Computed values

transition-state theory with Eckart tunneling on ωB97M-V//ωB97X-D3(BJ) run on gas-phase ligand exchange SiH3N(CH3)2 + Zn(C2H5)2 → SiH3CH2CH3 + Zn(N(CH3)2)(C2H5) (remark: not checked against measurements) finished: log10 k at 100 °C (high-pressure limit, k in cm³ molecule⁻¹ s⁻¹) = -26.2, log10 k at 200 °C (high-pressure limit, k in cm³ molecule⁻¹ s⁻¹) = -24.1, log10 k at 300 °C (high-pressure limit, k in cm³ molecule⁻¹ s⁻¹) = -22.8, log10 k at 400 °C (high-pressure limit, k in cm³ molecule⁻¹ s⁻¹) = -21.8
r2SCAN on r2SCAN+rVV10 geometries run on amorphous SiO2 (OH/Si = 1/6, modeled as Si36O75H6), reaction Si-O + H2O → Si-OH + H-O of one molecule with one Si-O bond, at one 1.61 Å bond picked as typical, with the attacked Si bonded to 4 O, and the leaving O to 2 Si at an angle of 171° to the bond (remark: not checked against measurements; the glass is a bond-switching model) finished: energy of the pre-reaction complex relative to the gas-phase molecule and the bare glass = -0.26 eV